Compound, Symmetry, System, Theory, Result
Zn4SeSPo2, I-4, +1% uniaxial strain along [110], PBEsol+D3, calculated smallest direct gap 0.541 eV
Zn4S3Se, P-4m2, under an applied pressure of 16 GPa, GGA-PBEsol, volume per atom 17.2 Å3/atom